Computed values

According to hybrid DFT (HSE06), orthorhombic AlHfPd6 (space group Amm2, orthorhombic) has a DOS within ~0.4 eV of E_F of 0.237 states/eV per atom.

According to r2SCAN+rVV10, Ni2S3 (space group R-3) has a DOS within ~0.2 eV of E_F of 0.612 states/eV per atom.

According to SevenNet-0 (machine-learned potential), trigonal AsCaO6P (space group P312, trigonal) has a bulk modulus of 126 GPa.

According to HSE06+D3(BJ), C10H10Br6IN2P (space group C2/m) has a calculated energy gap of 1.68 eV.

At the hybrid DFT (HSE06) level, tetragonal FLuS (space group P4/nmm, tetragonal) shows a bulk modulus of 117 GPa.

According to BEEF-vdW, tetragonal BeMnSe2 (space group I-42d, tetragonal) (with the lattice vectors of MgBeSe2) has a calculated energy gap of 0.72 eV.

According to hybrid DFT (HSE06), rhombohedral AgGaS2 (space group R3m, rhombohedral) (with the lattice vectors of AgAlS2) has a mean NN distance of 2.416 Å and a Ga-site bond length averaged over the 6 nearest neighbours of 2.438 Å.

At the DFT (PBEsol) level, half-Heusler RhSbU shows a ΔE_f of -0.39 eV atom⁻¹.

According to DFT (r2SCAN), Mn2FePd6 (space group Fmmm) (+1.5% shear strain between [100] and [010]) (remark: not the ground state) has a DOS within ~0.2 eV of E_F of 0.479 states/eV per atom, a spin polarisation in the vicinity of the Fermi level of -47.77 % and a largest local spin magnetic moment μ_spin of 4.007 μ_B.

At the MS-B86bl level, ZnTiCl6 (space group R-3) shows a m_h* (harmonic average over directions) of 1.274 m_e.

According to r2SCAN+rVV10, LaYbH2O4 (space group Pm) (-2.4% biaxial strain in the (100) plane, other dimensions held) (remark: 4f levels left out) has a calculated energy gap of 4.35 eV.

According to DFT (r2SCAN), monoclinic Hg2MgTe6Zn3 (space group C2, monoclinic) has a ΔE_f of -0.51 eV atom⁻¹.

According to rMS-RPBEl, SiSn (space group F-43m) (+1.5% biaxial strain in the (111) plane) has a m_h* (harmonic average over directions) of 0.090 m_e, a strain energy of 5.292 meV atom⁻¹ and an average in-plane stress (tensile positive) of 2.041 GPa.

According to DFT (r2SCAN), orthorhombic Al2B2Ru3 (space group Cmmm, orthorhombic) has an elastic-constant Debye temperature T_D of 566.1 K.

At the B1WC level, orthorhombic SnTe4Zr (space group Cmc2_1, orthorhombic) (under uniaxial strain of +2.25% in the [010] direction, other dimensions fixed) shows a calculated smallest direct gap of 1.022 eV.

According to DFT (PBEsol), CGaMo2 MAX phase ([11-20] axis strained uniaxially by +0.75%) has a DOS within ~0.2 eV of E_F of 0.568 states/eV per atom, a strain energy of 0.392 meV atom⁻¹ and a uniaxial stress σ (positive in tension) of 1.507 GPa.

According to hybrid DFT (HSE06), Sc2TaC2 (space group C2/c) (-1% biaxial strain in the (001) plane) has a calculated energy gap of 0.00 eV.

According to PET-OMAD-S (machine-learned potential), monoclinic ordered Hf0.5Zr0.5Ag4 (space group C2/m, monoclinic) ([100] axis strained uniaxially by +3.6%) has a cell volume per atom of 17.7 Å³/atom.

According to DFT (PBEsol), tetragonal AlCo2Rh2Ti2Zn (space group P-4m2, tetragonal) (ordering with P-4m2 symmetry, 100% of pairs unlike) has a DOS within ~0.4 eV of E_F of 0.608 states/eV per atom.

At the DFT (r2SCAN) level, Co5AlSi4 (space group P4/mmm) shows a DOS within ~0.2 eV of E_F of 0.144 states/eV per atom and a largest local spin magnetic moment μ_spin of 0.906 μ_B.

At the DFT (PBEsol) level, Y5P (space group R-3m) shows a DOS within ~0.2 eV of E_F of 1.215 states/eV per atom, a polycrystalline shear modulus in the Voigt-Reuss-Hill approximation of 24.24 GPa, a polycrystalline Young's modulus (Hill) of 61.70 GPa, a single-crystal elastic constant C11 of 85.45 GPa, a single-crystal elastic constant C12 of 32.00 GPa and a single-crystal elastic constant C13 of 23.95 GPa.

According to DFT (PBEsol), tetragonal CaNPb2Sb (space group P4/mmm, tetragonal) has a cell volume per atom of 24.0 Å³/atom.

According to DFT (PBEsol), monoclinic C4Hf3O2S2Ti5 (space group Pm, monoclinic) has a DOS within ~0.4 eV of E_F of 0.383 states/eV per atom.

At the vdW-DF-cx level, monoclinic Pb4S3Se3Zn2 (space group C2/m, monoclinic) (remark: doubtful: the gap is so narrow that the bands may be inverted) shows a m_h* (harmonic average over directions) of 0.199 m_e.